Simulation summary

formula & space group & system & method & calculated E$_{g}$ [eV] & lab value \\
\hline
C$_{2}$Hf$_{2}$N$_{3}$Zr$_{3}$(110) surface & I4/mmm & 6.9 Å slab & hybrid DFT (HSE06) & 0.0 & - \\
AsPdRh & - & film with its surfaces parallel to the (10$\bar{1}$0) planes, thickness: approx. 11 Å, indexing: ordered cell, substitution: Cu for outermost Pd & HISS & 0.0 & - \\
MgNiSn$_{2}$(100) surface & Cmmm & 11.5 Å slab & hybrid DFT (HSE06) & 0.0 & - \\
Fe$_{2}$Sb$_{3}$(10$\bar{1}$1) surface & R$\bar{3}$c & 10.4 Å slab & hybrid DFT (HSE06) & 0.0 & - \\
Co2Ge & Pnma & (100) surface, 9.9 Å film & HISS & 0.0 & bulk Co2Ge (hexagonal, P63/mmc): band gap = 0 eV (metallic, no gap) \\
Ga$_{5}$N$_{3}$S$_{2}$Se & Pmm2 & - & hybrid DFT (HSE06) & 0.0 & - \\
Sc$_{2}$Zn(100) surface & I4/mmm & 9.8 Å slab & HISS & 0.0 & - \\
nickel dioxide (NiO$_{2}$) & P6$_{3}$mc & ultrathin sheet, 3 layers thick & optPBE-vdW & 0.9 & - \\
Hf2Co2In & - & (100) film, about 7 Å thick (on the ordered crystal's own axes) & hybrid DFT (HSE06) & 0.0 & - \\
Ni$_{2}$Se$_{3}$(10$\bar{1}$1) surface & R$\bar{3}$c & 7.5 Å slab & DFT (r2SCAN) & 0.0 & - \\
TaTi$_{2}$ & - & film with its surfaces parallel to the (10$\bar{1}$1) planes, thickness ≈ 9 Å, Zr substituted for the outermost Ti & DFT (r2SCAN) & 0.0 & - \\
As$_{3}$Sc$_{5}$Se$_{3}$ & Pmm2 & - & hybrid DFT (HSE06) & 2.0 & - \\
AgAuHf(100) surface & P4/nmm & 6.9 Å slab & hybrid DFT (HSE06) & 0.0 & - \\
SnTi$_{3}$(110) surface & Cmcm & 5.0 Å slab & HSEsol & 0.0 & - \\
Ag2GeSTe2 & Cmc21 & (100) surface, 13.0 Å film & DFT (PBEsol) & 0.4 & - \\
Cu2CdGeS2Se2 & Fmm2 & - & SCAN0 & 2.1 & - \\